DFT results

ZnIn2SeS3 in Cm; GGA-PBEsol; V/N 24 Å³ per atom
Ba2STe in R3m; HSE; theoretical lowest direct bandgap 3.252 eV
CdHg4Se5 in I-4m2; PBE0+SOC; theoretical lowest direct bandgap 0.496 eV
Hf2Pd3Ag in P4mm; PET-OMat-S (machine-learned potential); lowest Γ-point phonon frequency excluding acoustic modes (imaginary reported as negative) 72.98 cm^-1
Ti6In2P in P-62m; PET-OMat-S (machine-learned potential); bulk modulus 107 GPa
HfMo2O8 in P-3m1; r²SCAN+D3(BJ); electron effective mass 0.91 m_e
GaAl2As3 in C2221, with the lattice vectors of GaAl2P3; HSE; theoretical lowest direct bandgap 1.897 eV
Sr5Sb2OTe in P4/mmm; DD-RSH-CAM+SOC; theoretical Eg 1.5 eV